Simulation summary

Calculations on the aqueous cleavage of the Si-O bond of Si(OSi(OH)3)2F-OSi(OH)3 (a cluster model of SiO2) by OH⁻ (3 extra explicit H2O, [etchant] = 1 M, associative pathway) with ωB97M-V/SMD//B3LYP-D4 (remark: this method missed its lab check; no saddle was found, so a constrained structure stands in for it) yield an electronic energy of TS1 (Si–O bond formation) relative to the isolated reactants of -87.9 kJ mol⁻¹.

Calculations on the reactant complex of the gas-phase ligand exchange WH2Br3 + SiH4 → WH3Br2 + SiH3Br (doublet) with PBE0-D3(BJ)//ωB97X-D3(BJ) (remark: not checked against measurements; strong spin-orbit coupling is left out) yield a ΔH(298 K) relative to separated reactants of -21.3 kJ mol⁻¹.

With DD-r2SCAN, we obtain for the oxygen-sulfur pair (O(N)–S(N)) in boron nitride in F-43m, no. 216 (most favourable atomic arrangement for each defect charge) (remark: not checked against measurements) a defect relaxation volume for q = 0 of 13.0 Å3, a minimum dE_f/dε over defect orientations for biaxial tensile strain in the (001) plane, charge state 0 of -627 meV/%, a (dE_f/dε_∥)_max over orientations, (001) biaxial strain, tension positive, q = 0 of -315 meV/%, a strain derivative of the defect formation energy for uniaxial stress along [110] (tensile strain positive), charge state 0, minimum over defect orientations of -467 meV/% and a strain derivative of the defect formation energy for uniaxial stress along [110] (tensile strain positive), charge state 0, maximum over defect orientations of -145 meV/%.

With HSE, we obtain for the fluorine-oxygen pair (F(i)–O(i)) in zinc-blende SiGe in F-43m, no. 216 (an ordered alloy, charge 0, spin 1/2, about Cs symmetry, nucleus: Si with 4 Ge at 2.38 to 2.40 Å, 2.38 Å from the atom with the most spin) (remark: this charge is never the stable one; sensitive to the k-mesh; the isotropic part lacks core polarization) a Si-29 contact hyperfine constant of -22.7 MHz and an axial spin-dipolar term b of the ²⁹Si A-tensor (A∥ = a_iso + 2b) of -5.68 MHz.

With optB86b-vdW on r2SCAN geometries, we obtain for a bismuth dopant on a nitrogen site in molybdenum mononitride in Pnma, no. 62 (chemical potentials bounded by the elemental phases or spontaneous vacancy formation, competing compounds not considered) (remark: not checked against measurements; the perfect host can distort, which makes this less sure) a Bi impurity formation energy in the Mo-rich limit, referenced to bulk Bi of 9.62 eV and a Bi impurity formation energy in the N-rich limit, referenced to bulk Bi of 10.69 eV.

Calculations on Zr on La's site next to interstitial O in hexagonal La2O3 in P-3m1 (charge 0, spin 1/2, about Cs symmetry, nucleus: La with 7 O at 2.37 to 2.71 Å, 2.55 Å from the atom with the most spin, mean of 2 alike) with PBEsol on HSE06 geometries (remark: this charge is never the stable one) yield a spin-up minus spin-down electron count in the atom's Voronoi cell of -0.001 electrons.

With HSE06 on r2SCAN geometries, we obtain for an In atom (bonded to 4 O; 3.82 Å from the defect) at an O vacancy (charge +2; the missing O was bonded to 1 In, 1 Ga and 1 Zn; nearest metals Zn at 2.7 Å, Zn at 2.7 Å, Ga at 2.8 Å, In at 3.1 Å and Ga at 3.6 Å) in amorphous In-Ga-Zn oxide (In:Ga:Zn = 2:1:2) (remark: such values missed their lab check, which had only other elements; a learned potential made the glass; includes a lasting rearrangement of the glass; the sign means little, as η is near 1) a ¹¹⁵In quadrupolar coupling constant C_Q of 179 MHz.

With r2SCAN+rVV10, we obtain for 6-layer WS2 with AbA BcB AbA BcB CaC BcB stacking (atomic planes listed from the bottom, A/B/C for anions and a/b/c for cations) (remark: not checked against measurements) an interlayer adhesion energy per interface of 22.39 meV/Å².

Calculations on a surface Si atom (bonded to 3 N, and to F of the adsorbate; 0.2 Å below the adsorbate-free surface's top heavy atom; one of 2 alike) beside reacted CHF3 (split into CHF (on N) and 2 × F (on Si)) on bare (0001) β-Si3N4 (adsorption density 0.67 nm⁻²) with PBEsol ΔSCF on r2SCAN+rVV10 geometries (remark: its lab check passed, but had no case like this; the surface is metastable, as it has a lower form; other products may be lower) yield a Si 2p3/2 binding energy (referenced to the vacuum level of the adsorbate-free surface, calibrated to one measured line) of 106.73 eV and a Si 2p3/2 binding energy shift relative to the substrate peak of 0.00 eV.

With RPBE//r2SCAN+rVV10, we obtain for the etch step (*Si)2(*SiCl)SiCl + H(g) → (*Si)(*SiCl)SiHCl + *Si• (H• breaking the Si-Si back bond) on Si(100)-(2×1):Cl with one Cl on each dimer atom (surface unit cell of 1.18 nm²) (remark: r2SCAN+rVV10 missed its lab check on barriers; semilocal DFT tends to lower or remove radicals' barriers; the saddle may be that of another motion) an energy barrier from the adsorbed state of 0.08 eV, a transition-state energy relative to the separated reactants of 0.15 eV, a transition-state energy relative to the final state, E_TS − E_FS of 0.75 eV and a maximum energy climb along the reaction path, from any state to a later one of 0.15 eV.

Calculations on the intermediate in the aqueous cleavage of the Si-Si bond of Si(SiH3)F2-SiH3 (a cluster model of silicon) by OH⁻ (4 further explicit waters, etchant at 1 mol/L, associative path; at this point: adduct) with B3LYP-D4/C-PCM yield a length of the Si–Si bond to the leaving group of 2.360 angstrom, a silicon–oxygen distance in the new bond of 1.690 angstrom and an entering group–reaction centre–leaving group bond angle of 119 degrees.

Calculations on the bound O–vacancy pair, with the vacancy on the V site, in vanadium disilicide in P6222, no. 180 (relative to the defect-free crystal, O adjacent to 3 Si, H2O as O source and H2 as by-product, pure V as reservoir for the removed V) with PBEsol on rescaled r2SCAN geometries (remark: not checked against measurements) yield an energy of solution ΔE_sol (ZPE not included) of 4.16 eV and a ΔE_sol (with r2SCAN ZPE correction) of 3.94 eV.

Calculations on the reaction O-GeCl3* + H2O → O-GeCl2(OH)* + HCl (co-reactant's ligand exchange; following O-H* + GeCl4 → O-GeCl3* + HCl; the grafted Ge is bonded to one O of the surface) on hydroxylated α-cristobalite SiO2(101) (single silanols, 4.9 OH/nm²) (1.63 nm² surface cell) with HSE06-D3(BJ)//r2SCAN+rVV10 (remark: r2SCAN+rVV10 missed its lab check on barriers) yield a reaction barrier with respect to the adsorbed initial state of 0.92 eV, a transition-state energy relative to the separated reactants of 0.19 eV and a back-reaction barrier from the surface-bound products of 0.56 eV.

With r²SCAN, we obtain for a free-standing 0.75 nm thick (101) film of W2N in I41/amd (12 atomic layers, both faces W-terminated and cut 0.94 Å above the next N/W layer) (remark: magnetic here, unlike the bulk, perhaps spuriously) a relaxed d_1,2 (top layer = 1) of 0.724 angstrom, an optimized spacing between atomic layers 2 and 3 counted from the top surface (negative since the layers have crossed) of -0.028 angstrom and a relaxed d_3,4 (top layer = 1) of 1.001 angstrom.

With PBEsol on HSE06 geometries, we obtain for Nb on Hf's site next to a vacancy of O in monoclinic HfO2 in P21/c (charge -1, spin 1, on the O site with 4 Hf at a mean 2.20 Å, about C1 symmetry, nucleus: O with 3 Hf at 2.04 to 2.13 Å, 3.52 Å from the atom with the most spin) a ¹⁷O isotropic hyperfine coupling constant of -3.22 MHz, an anisotropic ¹⁷O hyperfine coupling constant b (A∥ = a + 2b) of -1.66 MHz and a spin-up minus spin-down electron count in the atom's Voronoi cell of 0.036 electrons.

With HSE06 on r2SCAN geometries, we obtain for ceric oxide in Fm-3m, no. 225 (C1 (fluorite) structure, fully relaxed tensile deformation in the [100] direction) (remark: past the first instability in r2SCAN; on a coarse k-mesh that may miss the band edges) a band-gap energy at the highest point of the r2SCAN stress–strain curve of 0.44 eV.

Calculations on the surface reaction CoCl2(ads) + SiI3(ads) → CoCl(ads) + SiClI3(ads) on Co/Si-terminated CoSi2(110) with rev-vdW-DF2 (remark: this method missed its lab check; close to its periodic image, so may depend on the cell's size; only an estimate, as no saddle converged) yield an activation barrier with respect to the separately adsorbed reactants of 0.88 eV.

Calculations on the exchange reaction Al(CH3)2Cl(g) + SiH(CH3)3(g) → AlH(CH3)2(g) + SiCl(CH3)3(g) with PBE0-D3(BJ)//ωB97X-D3(BJ) (remark: not checked against measurements; the saddle lies below the separated products) yield an enthalpic barrier at 298 K from infinitely separated reactants along the singlet reaction path of 55.0 kJ mol⁻¹.

With ωB97M-V//ωB97X-D3(BJ), we obtain for the protonolysis reaction IrCl3(g) + HCOOH(g) → Ir(HCOO)Cl2(g) + HCl(g) a transmission coefficient κ (Eckart tunneling, highest TS, 100 °C) of 1, a transmission coefficient κ (Eckart tunneling, highest TS, 200 °C) of 1, a transmission coefficient κ (Eckart tunneling, highest TS, 300 °C) of 1 and a transmission coefficient κ (Eckart tunneling, highest TS, 400 °C) of 1.

Calculations on inward diffusion of F at the Nb(110) surface (1.6 F atoms/nm², from its most stable site on the surface to that up to 2.15 Å deep) with r2SCAN+rVV10 + harmonic transition-state theory on rescaled rev-vdW-DF2 geometries and vibrations (remark: not checked against measurements) yield a log₁₀[k(200 °C)/s⁻¹] of -28.6, a log₁₀[k(300 °C)/s⁻¹] of -21.5 and a log₁₀[k(400 °C)/s⁻¹] of -16.5.

With DD-r2SCAN, we obtain for the fluorine-tungsten pair (F(O)–W(In)) in indium gallium zinc oxide in P2/m, no. 10 (cation-ordered cell, In site with 6 O neighbours (mean In–O 2.19 Å), O site with 1 Ga + 3 In neighbours (mean 2.15 Å), total moment 1 μB at q = +3 and 2 μB at q = +2) (remark: the pair isn't bound at some charges) an E(+3/+2) - E_VBM of 2.85 eV and an E_CBM - E(+3/+2) of 1.24 eV.

Calculations on the exchange reaction ScBr3(g) + SiH2Cl2(g) → ScHBr2(g) + SiHBrCl2(g) with transition-state theory with Eckart tunneling on r2SCAN-D4//ωB97X-D3(BJ) (remark: not checked against measurements; in ωB97M-V at 300 °C it's limited by the products' separation, so only an upper bound) yield a log10 k_HPL at 100 °C (k in cm³/molecule/s) of -28.3, a log10 k_HPL at 200 °C (k in cm³/molecule/s) of -24.0, a log10 k_HPL at 300 °C (k in cm³/molecule/s) of -21.1 and a log10 k_HPL at 400 °C (k in cm³/molecule/s) of -19.2.

Calculations on a freestanding 0.78-nm-thick (111)-oriented thin film of ruthenium monoaluminide in Pm-3m, no. 221 (9-atomic-layer slab, Al termination on both surfaces, ordered Cl overlayer adsorbed on the upper one at a coverage of 6.5 atoms/nm², 300 K, current ∥ [1-21]) with RPBE on rescaled r2SCAN geometries (remark: not checked against measurements) yield a fraction of bulk conductivity at the same constant scattering time of 0.236.

With r2SCAN on HSE06 geometries, we obtain for the yttrium-zirconium pair (Y(Al)–Zr(Al)) in alpha-aluminum(III) oxide in R-3c, no. 167 (charge -1, spin 1, about C1 symmetry, nucleus: Y with 6 O at 2.10 to 2.30 Å, part of the defect, 2.7 Å from the atom with the most spin) a spin-up minus spin-down electron count in the atom's Voronoi cell of 0.329 electrons.